DFT results

When hexagonal ReB2 (P63/mmc) (-2% uniaxial strain along [1-100]) is calculated with DFT (PBEsol) (remark: without LO-TO splitting), the highest zone-center phonon is 804 cm-1.

We ran DFT (PBEsol) on beta-magnesium arsenide (P3̄m1) and found that its shear modulus (Hill average) is 29.24 GPa, its Young's modulus (Hill average) is 75.19 GPa, its elastic constant C11 is 105.5 GPa, its elastic constant C12 is 48.20 GPa and its elastic constant C13 is 31.87 GPa.

When a free-standing 2D crystal of WMoS₄ (uniaxial ΔL/L_0 = +2% along the in-plane direction orthogonal to a shortest lattice vector) is calculated with DFT (PBEsol), the transverse strain in the plane is -0.406 %.

When Mg₂SnGeO₆ (R3) ((0001) plane strained biaxially by +1%) is calculated with DFT (PBE), the calculated band gap is 2.80 eV.